Calculations on a zero-bias junction of FE HfO2(001) (Pca2_1) with Zr-terminated ZrB2(0001) on both sides (8 cation planes thick, AlB2-type ZrB2 strained to fit the film, abrupt single-domain model, polarization counted from cubic fluorite) with LDA on r2SCAN+rVV10 geometries (remark: the same calculation in HSE06 missed its lab check) yield an electron barrier (interface that the polarization points away from) of 0.90 eV, an electron barrier (interface that the polarization points toward) of 0.36 eV, a hole barrier (interface that the polarization points away from) of 3.37 eV and a hole barrier (interface that the polarization points toward) of 3.91 eV.
Calculations on Sn_i diffusion in alpha-quartz GeO2 (#152) (path: the lowest for long-range travel along one line, charge +2) with hybrid DFT (HSE06) (remark: not checked against measurements) yield a lowest principal value of the saddle's elastic dipole less the ground state's orientation average (positive if it expands the crystal) of -5.9 eV, a middle principal value of the saddle's elastic dipole less the ground state's orientation average (positive if it expands the crystal) of 0.2 eV and a highest principal value of the saddle's elastic dipole less the ground state's orientation average (positive if it expands the crystal) of 5.0 eV.
Calculations on the etch step (*N)2SiF2 + H2O(g) → (*N)SiF2(OH) + *NH (H2O breaking the Si-N back bond; once the site has reacted with 1 HF) on β-Si3N4(10-10) with NH2 and NH coverages of 4.5 and 4.5 nm⁻² (1.32 nm² cell) with r2SCAN+rVV10 yield a zero-point correction to the activation barrier (from the adsorbed state) of -0.09 eV, a zero-point correction to the transition-state energy (relative to the separated reactants) of -0.01 eV, a zero-point correction to the adsorption energy before reaction of 0.08 eV and a zero-point correction to the reaction energy (from the separated reactants to the product) of 0.13 eV.
With r2SCAN+rVV10, we obtain for the band of the C-H stretch of CH3 bonded to N (one mode per cell) at the reacting site after the step Hf-O-H* + Hf(NMe2)4 → Hf-O-Hf(NMe2)3* + HNMe2 (earlier: HfCl4 binds at O-H and loses Cl as HCl, then H2O replaces the grafted group's Cl with OH, releasing HCl (three times)) on hydroxylated α-cristobalite SiO2(101) (single silanols, 4.9 OH/nm²) (1.6 nm² cell) (remark: not checked against measurements; the product may have lower forms) an infrared intensity (per cell, field normal to the surface) of 22 km/mol.